DFT results

vdW-DF-cx gives NbTaC₂ in R3̄m a density of states within about 0.2 eV of the Fermi level of 0.336 states/eV per atom and a mean Fermi velocity of 7.424 10⁵ m/s.
r2SCAN+rVV10 predicts that Co₄AgCu₃ in I4/mmm (+2.4% uniaxial strain along [001]) has a density of states within about 0.2 eV of the Fermi level of 0.469 states/eV per atom, a spin polarisation near the Fermi level of -43.95 % and a largest spin moment on one atom of 1.981 μB.
PBEsol gives ZrTiNiSi₃ in Amm2 a density of states within about 0.2 eV of the Fermi level of 0.741 states/eV per atom.
PBEsol predicts that SrNi₂As₂ in I4/mmm (at 1.5 GPa) has a density of states within about 0.2 eV of the Fermi level of 0.573 states/eV per atom.
PBE gives Ti₄CN in I4̄m2 (-1% uniaxial strain along [100]) a density of states within about 0.2 eV of the Fermi level of 0.519 states/eV per atom.
rev-vdW-DF2 gives 1T-CrS₂ (-2.4% uniaxial strain along [1-100]) a density of states within about 0.2 eV of the Fermi level of 0.678 states/eV per atom, a mean Fermi velocity of 2.583 10⁵ m/s, a spin polarisation near the Fermi level of 85.80 %, a largest spin moment on one atom of 2.273 μB, an energy relative to the unstrained cell of 3.805 meV/atom and a uniaxial stress, positive in tension of -2.882 GPa.
optB88-vdW gives Cs3NbAl2B3 in P-62m (on the lattice of Cs3NbAl2C3) a density of states within about 0.2 eV of the Fermi level of 0.938 states/eV per atom.
PW91 predicts that LuNi₂ Laves phase (+0.8% uniaxial strain along [001]) has a density of states within about 0.2 eV of the Fermi level of 0.677 states/eV per atom.
PBEsol gives Cr₂O₃S₃ in C2/m (on the lattice of Mo2O3S3) (remark: doubtful: the average over energy may be far from the value at the Fermi level itself, and can even change the other way) a density of states within about 0.2 eV of the Fermi level of 0.582 states/eV per atom.
PBE predicts that TiWCo₆ in P4/mmm (+2.25% biaxial strain in the (001) plane) has a density of states within about 0.2 eV of the Fermi level of 1.051 states/eV per atom and a mean in-plane stress, positive in tension of 7.808 GPa.
PBE predicts that WGa₄ in Immm has a density of states within about 0.2 eV of the Fermi level of 0.350 states/eV per atom.
PBEsol predicts that PtPb₄ in P4/nbm (at 4.5 GPa) (remark: doubtful: the k-mesh, or the interpolation on it, may be too coarse) has a density of states within about 0.2 eV of the Fermi level of 0.472 states/eV per atom.
LDA (VWN) gives TiGe₂TaO₆ in Fm3̄m (at 16 GPa) a density of states within about 0.2 eV of the Fermi level of 0.399 states/eV per atom.
r2SCAN predicts that HfNbO₄ in P4̄m2 (-0.75% uniaxial strain along [100]) has a density of states within about 0.2 eV of the Fermi level of 0.665 states/eV per atom.
WC predicts that Cu₃Au₃Sn₂ in Amm2 has a density of states within about 0.2 eV of the Fermi level of 0.267 states/eV per atom.
TPSS predicts that Cu₂NBr in C2 (remark: doubtful) has a density of states within about 0.2 eV of the Fermi level of 0.219 states/eV per atom.
r2SCAN predicts that half-Heusler CoMnSb in F-43m has a density of states within about 0.2 eV of the Fermi level of 0.560 states/eV per atom, a mean Fermi velocity of 3.638 10⁵ m/s, a spin polarisation near the Fermi level of 72.75 % and a largest spin moment on one atom of 3.459 μB.
r2SCAN+rVV10 predicts that HfSnTe₃S in Pm (+4.5% shear strain between [010] and [100]) (remark: doubtful) has a density of states within about 0.2 eV of the Fermi level of 0.191 states/eV per atom.
r2SCAN gives La2Mn2N3Cl3 in P-6m2 a density of states within about 0.2 eV of the Fermi level of 0.161 states/eV per atom, a spin polarisation near the Fermi level of 11.68 % and a largest spin moment on one atom of 4.138 μB.
PBEsol+SOC predicts that Sc₃SnGe in Pm3̄m has a density of states within about 0.2 eV of the Fermi level of 0.571 states/eV per atom.
PBE predicts that FeAg in P4/mmm has a density of states within about 0.2 eV of the Fermi level of 0.979 states/eV per atom, a mean Fermi velocity of 3.668 10⁵ m/s, a spin polarisation near the Fermi level of -70.55 %, a shear modulus (Hill average) of 44.04 GPa, a Young's modulus (Hill average) of 117.8 GPa and an elastic constant C11 of 208.9 GPa.
PBE+D3(BJ) gives Cu₂SnP₂Cl₂ in Fmm2 (+1.2% uniaxial strain along [001]) a density of states within about 0.2 eV of the Fermi level of 0.331 states/eV per atom, an energy relative to the unstrained cell of 0.056 meV/atom and a uniaxial stress, positive in tension of 0.169 GPa.
rev-vdW-DF2 gives Ge₂Ga₂Se₅ in P3̄m1 a density of states within about 0.2 eV of the Fermi level of 0.179 states/eV per atom.
PBEsol predicts that Ti2CoCu in P4/mmm (+6.75% shear strain between [100] and [001]) has a density of states within about 0.2 eV of the Fermi level of 1.264 states/eV per atom, a spin polarisation near the Fermi level of -1.76 %, an energy relative to the unstrained cell of 8.528 meV/atom and a shear stress of 3.172 GPa.